Calculated properties

Crystal	Case	Method	Formation enthalpy [eV atom⁻¹]
CdSnI4	2D form	MACE-MPA-0 (machine-learned potential)	-0.72